Ac4CoBr5 [Immm] was studied in r²SCAN+rVV10, where its DOS at the Fermi level (SOC included) equals 0.29 per eV per atom.
tetragonal Ir4Ca2Ge3As [No. 115] was studied in DFT (r2SCAN), where its DOS at the Fermi level (SOC included) equals 0.39 per eV per atom.